First-principles data

crystal & case & theory & remark & result \\
\hline
otherwise H-covered Si(110) & band of the Si-H stretch of SiH bonded to three Si (2 modes per cell) at the reacting site after the step Cl* + H* → HCl(g) (at two bonded surface atoms (Ge-Cl and Ge-H)), 1.3 nm² cell & r2SCAN+rVV10 & the product may have lower forms & mean length of the stretching bonds 1.496 Å; Cartesian force constant between the bond's two atoms (along the bond) 15.7 eV/Å² \\
AlN(10-10), with one NH2 on each top Al and one H on each top N & band of the C-H stretch of CH2 bonded to C and N (the 3rd highest in wavenumber of 3 such; 4 modes per cell) at the reacting site after the step N-H* + Hf(NEtMe)4 → N-Hf(NEtMe)3* + HNEtMe, 0.9 nm² cell & r2SCAN+rVV10 & the product may have lower forms & mean length of the stretching bonds 1.107 Å \\
α-cristobalite SiO2(101) with OSi(CH3)3 and OH surface densities of 2.4 and 2.4 nm⁻², respectively & band of the symmetric Si-C stretch of CH3 bonded to Si (mixed with the motion of the slab's own bonds; 4 modes per cell), 1.6 nm² per periodic cell & r2SCAN+rVV10 & one of several forms of this termination & mean length of the stretching bonds 1.860 Å; Cartesian force constant between the bond's two atoms (along the bond) 15.2 eV/Å² \\
hydroxylated α-Al2O3(0001), with 15.3 bridging OH per nm² & band of the O-H stretch of hydrogen-bonded OH bonded to two Al (one mode per cell) at the reacting site before the step O-H* + SiMe3Cl → O-SiMe3* + HCl, 1.4 nm² cell & HSE06-D3(BJ) & - & mean length of the stretching bonds 0.969 Å \\
OH-covered monoclinic HfO2(-111) (2.3 terminal OH nm⁻², 2.3 bridging OH nm⁻²) & band of the antisymmetric Hf-O stretch of O bonded to three Hf (mixed with the skeletal bend at Hf bonded to Cl and six O; one mode per cell) at the reacting site before the step O-H* + O-HfCl3* → (O)2HfCl2* + HCl (earlier: HfCl4 binds at O-H and loses Cl as HCl), 1.3 nm² per periodic cell & DFT-PBEsol & - & mean length of the stretching bonds 2.021 Å \\
β-phase Si3N4 (0001) surface with areal densities of 6.0 NH2/nm² and 6.0 NH/nm² & band of the antisymmetric N-C stretch of CH3 bonded to N (mixed with the skeletal bend at Si bonded to two C and two N; one mode per cell) at the reacting site after the step N-H* + SiMe2(NMe2)2 → N-SiMe2(NMe2)* + HNMe2, 1.5 nm² per periodic cell & DFT-PBEsol & the product may have lower forms & mean length of the stretching bonds 1.448 Å \\
otherwise H-covered Ge(110) & band of the Ge-H stretch of GeH bonded to three Ge (2 modes per cell) at the reacting site after the step SiH2Cl2(g) → SiHCl2* + H* (at two bonded surface atoms (bare Ge and bare Ge)), 1.4 nm² cell & DFT-PBEsol & the product may have lower forms & mean length of the stretching bonds 1.550 Å \\
clean Ru(0001) surface & band of the Mo-Cl stretch of Cl bonded to Mo and Ru (mixed with the Ru-Cl stretch of Cl bonded to Mo and Ru; one mode per cell) at the reacting site after the step MoO2Cl2 → MoOCl2* + O*, 1.0 nm² per periodic cell & rev-vdW-DF2 & the product may have lower forms & mean length of the stretching bonds 2.390 Å \\